Computed values

Task: estimate the GGA-PBEsol result for a neutral Mo vacancy (next to 3 C and 3 N) in TiMo3C2N2 (P-6m2) (simulation box of 32 atoms).
Answer: average DOS within approximately ±0.4 eV of the Fermi level 0.467 states/eV per atom

Q: What does HSE12 give for the (11-20) surface of Al2AsSb (P3m1) (10.4 Å film)?
A: The theoretical electronic band gap is 1.9 eV.

Task: estimate the r²SCAN result for YGa2 (P6/mmm).
Answer: elastic tensor component C33 126.5 GPa, elastic tensor component C44 59.57 GPa, VRH Poisson's ratio 0.194, polycrystalline longitudinal sound velocity 5.239 km s⁻¹, transverse sound velocity v_t of the polycrystalline aggregate 3.230 km s⁻¹ and θ_D from the mean sound velocity 385.7 K

Task: estimate the HLE16 result for the (001) surface of ScWN3 (P21/m) (7.5 Å film).
Answer: E_vac − E_VBM 6.7 eV

Task: estimate the GGA-PBEsol result for Li2MgCdAs2 (P-4m2).
Answer: Voigt–Reuss–Hill shear modulus 34.84 GPa, modulus of elasticity (Hill average) 85.07 GPa, elastic tensor component C11 99.54 GPa, elastic tensor component C12 24.32 GPa, elastic tensor component C13 29.32 GPa and elastic tensor component C33 92.22 GPa

Task: estimate the GGA-PBEsol result for a (100)-oriented BaTiNiAs2 surface (I-4m2) (d_slab = 8.0 Å) (remark: doubtful).
Answer: E_vac − E_F 3.9 eV

Q: What does vdW-DF3-opt1 give for Al3GaP3Sb (Amm2)?
A: The m_h* (harmonic average over directions) is 0.193 m_0.

Q: What does r²SCAN give for a (010)-oriented PdNiSn4 surface (P21/c) (d_slab = 13.9 Å) (remark: doubtful)?
A: The average DOS within approximately ±0.2 eV of the Fermi level is 0.343 states/eV per atom.

Task: estimate the rev-vdW-DF2 result for a 2D form of ZnPS3 (R-3) (2 ML).
Answer: E_vac − E_VBM 6.2 eV

Q: What does HSE03 give for the (100) surface of CoCuAl (P21/m) (11.5 Å film)?
A: The E_vac − E_F is 4.4 eV.

Task: estimate the r2SCAN+SOC result for Nb incorporated on the Hf sublattice in Hf2InN (P63/mmc) (substitution level 1/16) (remark: doubtful: it includes the strain energy of another functional's geometry).
Answer: substitution energy 0.8 eV

Task: estimate the r²SCAN result for a (100)-oriented Cu2MnSiS4 surface (I-42m) (d_slab = 5.3 Å).
Answer: electron affinity χ 3.7 eV